DFT results

With DFT (r2SCAN), we obtain for the neutral point defect V_La in LaRhGa (space group P63/mmc) (24-atom supercell, elemental reference states) a formation energy E_f of 3.84 eV. With DFT (PBEsol), we obtain for SrCa11 (space group P4/mmm) a DOS within ~0.4 eV of EF of 1.192 states/eV per atom. With mBEEF, we obtain for Li substituting for Ni (site 1 of 2) in Ni3Au (space group I4/mmm) (16.7% Li) a DOS within ~0.4 eV of EF of 0.624 states/eV per atom, a spin polarization P close to the Fermi level of -55.04 %, a total spin moment ms of the cell of 3.715 μ_B and a maximum local spin moment of 0.827 μ_B. Calculations on the (010) facet of La5Ga2 (space group Ibam) (15.0 Å thick layer) with hybrid DFT (HSE06) (remark: doubtful: it includes the strain energy of another functional's geometry) yield a surface energy of 0.86 J/m2. With hybrid DFT (HSE06), we obtain for the (110) facet of Ti4RhAg (space group P4/mmm) (8.5 Å thick layer) a work function φ of 4.02 eV. Calculations on the (101) surface of BaAl2Si2 (space group I4/mmm) (16.0 Å film) with hybrid DFT (HSE06) (remark: doubtful: it includes the strain energy of another functional's geometry) yield a surface energy of 0.72 J/m2. With DFT (r2SCAN), we obtain for Fe3CoP4 (space group Pm) a DOS within ~0.4 eV of EF of 0.341 states/eV per atom and a maximum local spin moment of 0.689 μ_B. Calculations on the (10-10) surface of CaSn2Te3 (space group P-3m1) (3.9 Å film) with HSE06+BSE yield a lowest direct exciton binding energy of 0.558 eV. Calculations on the (10-10) facet of ZrRh3Zn2 (space group P-3m1) (11.3 Å thick layer) with DFT (PBEsol) yield a work function φ of 4.07 eV. Calculations on Ti4Ag3AuZn8 (space group I4/mmm) with MACE-MPA-0 (machine-learned potential) yield a Debye temperature (elastic) of 304.4 K. Calculations on the (110) facet of RhPt4 (space group I4/m) (13.1 Å thick layer) with DFT (PBEsol) yield a work function φ of 5.35 eV. Calculations on the (100) facet of InAl2As3 (space group Pmn21) (8.2 Å thick layer) with DFT-LDA yield a conduction band minimum below the vacuum level of 4.27 eV.